Calculated properties

Formula & Symmetry & Case & Functional & Remark & Result \\
\hline
tetragonal Ni$_8$Au & I4/mmm & - & MACE-MPA-0 (machine-learned potential) & - & elastic stiffness constant C$_{44}$ 117.4 GPa; Voigt-Reuss-Hill Poisson ratio ν$_{VRH}$ 0.311 \\
Pt2Al & Fm-3m & - & r2SCAN+SOC & - & density of states within about 0.4 eV of the Fermi energy 0.299 states/eV per atom \\
SrPdF6 & R-3m & - & PBEsol+DMFT & - & largest long-lived d-shell local moment in the paramagnetic state 0.078 μB; maximum equal-time d-shell moment 1.012 μB \\
monoclinic La$_2$Ag$_2$O$_5$(100) surface & C2/m & t$_{film}$ = 12.3 Å & HSE06 hybrid DFT & doubtful & work function φ 4.84 eV \\
cubic potassium tantalate & - & As dopant on a Ta site, 25% As substitution & DFT (PBEsol) & - & strong optical absorption onset E$_{onset}$ at 10 μm⁻¹ 3.373 eV; reflectivity R(λ = 589 nm) 18.48 %; n at 589 nm 2.508; k (589 nm) 0.001; n at 193 nm 1.167 \\
In2HfO5 & - & (001) film, about 11 Å thick (on the ordered crystal's own axes), with Sc for the outermost In & HSE06 hybrid DFT & - & CBM depth below vacuum 1.82 eV \\
tetragonal RuNiCuAl$_2$ & I4mm & - & DFT (PBEsol) & - & elastic stiffness constant C$_{33}$ 264.3 GPa; elastic stiffness constant C$_{44}$ 118.1 GPa; Voigt-Reuss-Hill Poisson ratio ν$_{VRH}$ 0.286; longitudinal sound velocity v$_l$ (polycrystalline) 6.422 km/s; isotropic aggregate V$_S$ 3.516 km/s; θ$_D$ from elastic constants 505.3 K \\
tetragonal WIrRhAl & I4/mmm & - & DFT-LDA & - & ΔE$_f$ -0.65 eV/atom \\
monoclinic BePbZn$_6$S$_8$ & Cm & neutral S monovacancy (site 2 of 8), pure-element reservoirs, 32-atom supercell & r2SCAN+rVV10 & - & defect formation enthalpy ΔH$_f$ 3.83 eV \\
trigonal Co$_2$GaGe$_2$(0001) surface & P$\bar{3}$m1 & t$_{film}$ = 9.4 Å & DFT (PBEsol) & - & surface energy per unit area 1.27 J m⁻² \\
orthorhombic Y$_2$Ge$_3$(001) surface & Immm & t$_{film}$ = 12.5 Å & HSE06 hybrid DFT & - & density of states within about 0.2 eV of the Fermi energy 0.509 states/eV per atom \\
monoclinic Zr$_8$N$_2$O$_3$ & C2/m & - & vdW-DF-cx & doubtful: it includes the strain energy of another functional's geometry & ΔE$_f$ -2.03 eV/atom \\
InAl2N3 & Cc & (010) surface, 14.6 Å film & HSE06 hybrid DFT & - & average nearest-neighbor distance ⟨d$_{NN}$⟩ 1.900 angstrom; film thickness t from the outermost nuclear positions 12.90 angstrom; minimum distance between any two atoms 1.775 angstrom \\
monoclinic Ta$_2$NbW$_4$ & Cm & neutral antisite Nb on the Ta sublattice (14-fold site), periodic cell with 28 atoms & DFT (PBEsol) & - & density of states within about 0.4 eV of the Fermi energy 0.641 states/eV per atom \\
Bi2Si2O7 & C2/m & Sn substituting for Si, 1 in 6 & HSE06 hybrid DFT & - & calculated max. energy gap near E$_F$ 3.269 eV; calculated occupied-unoccupied gap 3.269 eV \\
trigonal MgCd$_3$SeTe$_3$ & P3m1 & - & r2SCAN meta-GGA & - & calculated E$_g$^dir 1.040 eV \\
FeAl2B2 & P4/mbm & neutral Al-on-Fe antisite, 40-atom cell, from the pure elements & r2SCAN meta-GGA & doubtful: it includes the strain energy of another functional's geometry & defect formation enthalpy ΔH$_f$ 1.38 eV \\
CaMg2CdSe4 & I4/mmm & - & DFT-LDA & - & elastic stiffness constant C$_{44}$ 31.59 GPa; Voigt-Reuss-Hill Poisson ratio ν$_{VRH}$ 0.264; longitudinal sound velocity v$_l$ (polycrystalline) 4.857 km/s; isotropic aggregate V$_S$ 2.751 km/s; θ$_D$ from elastic constants 326.7 K \\
tetragonal Sr$_2$AgZn(110) surface & P4/mmm & t$_{film}$ = 5.4 Å & DFT-LDA & - & surface energy per unit area 0.80 J m⁻² \\
tetragonal Cd$_2$SeTe(100) surface & P4/nmm & t$_{film}$ = 6.2 Å & DFT (PBEsol) & - & surface energy per unit area 0.56 J m⁻² \\
tetragonal NbAu$_4$(001) surface & I4/mmm & t$_{film}$ = 10.2 Å & r2SCAN meta-GGA & - & average nearest-neighbor distance ⟨d$_{NN}$⟩ 2.893 angstrom; film thickness t from the outermost nuclear positions 8.134 angstrom; minimum distance between any two atoms 2.874 angstrom \\
rhombohedral Co$_3$AgCu$_3$(11$\bar{2}$0) surface & R3m & t$_{film}$ = 6.4 Å & r2SCAN meta-GGA & - & average nearest-neighbor distance ⟨d$_{NN}$⟩ 2.423 angstrom; film thickness t from the outermost nuclear positions 5.976 angstrom; minimum distance between any two atoms 2.282 angstrom \\
orthorhombic Ti$_2$TaNbC$_4$ & Pmmm & N dopant on a C site (next to 2 Ta and 4 Ti), substitution level 1/16 & HSE06 hybrid DFT & - & density of states within about 0.4 eV of the Fermi energy 0.225 states/eV per atom \\
rhombohedral Sc$_4$RhPd$_2$In & R$\bar{3}$m & Zn dopant on a Pd site, substitution level 1/8 & MACE-MPA-0 (machine-learned potential) & - & substitutional energy 0.97 eV \\
Zr4BTe4 & C2/m & - & PET-OMAD-S (machine-learned potential) & - & isotropic shear modulus μ (Hill approximation) 42.03 GPa; E$_{VRH}$ 101.5 GPa; Voigt-Reuss-Hill Poisson ratio ν$_{VRH}$ 0.207; longitudinal sound velocity v$_l$ (polycrystalline) 4.028 km/s; isotropic aggregate V$_S$ 2.448 km/s; θ$_D$ from elastic constants 281.9 K \\
orthorhombic Lu$_2$ZrTiO$_7$ & Imma & - & revTPSS & - & harmonic average of the effective mass of holes over crystal directions 1.068 mₑ \\
La4As2TeS & Imma & (110) surface, 6.1 Å film & r2SCAN meta-GGA & - & average nearest-neighbor distance ⟨d$_{NN}$⟩ 2.983 angstrom; film thickness t from the outermost nuclear positions 3.961 angstrom; minimum distance between any two atoms 2.844 angstrom \\
tetragonal BaBiS$_2$F(100) surface & P4/nmm & t$_{film}$ = 8.4 Å & r2SCAN+SOC & - & surface energy per unit area 0.34 J m⁻² \\
V3Mo4 & R-3 & Hf substituting for Mo (next to 2 Mo and 6 V), 1 in 16 & r2SCAN+SOC & - & substitutional energy 0.75 eV \\
Heusler FeCo2Ge & Fm-3m & Ni substituting for Fe, 25% Ni & r2SCAN+SOC & - & density of states within about 0.4 eV of the Fermi energy 0.419 states/eV per atom; total spin magnetic moment of the cell 21.54 μB; maximum site-projected spin moment 3.094 μB; highest atom-resolved orbital moment m$_L$ in absolute value 0.060 μB \\
hexagonal PdNi$_5$(11$\bar{2}$0) surface & P$\bar{6}$m2 & t$_{film}$ = 7.6 Å & HSE06 hybrid DFT & - & density of states within about 0.2 eV of the Fermi energy 0.224 states/eV per atom; near-E$_F$ spin polarization -3.63 %; maximum site-projected spin moment 1.089 μB \\
tetragonal YCuBC & P4/nmm & Co dopant on a Cu site, substitution level 1/8 & MACE-MPA-0 (machine-learned potential) & - & substitutional energy -0.71 eV \\